We ran DFT (PBEsol) on ordered CaAl0.5Ga0.5TaO5 (C2) (remark: doubtful: the cell and its end members may not have kept one structure) and found that its energy of mixing from CaAlTaO5 and CaGaTaO5 in the C2/c structure is 0.438 meV/atom.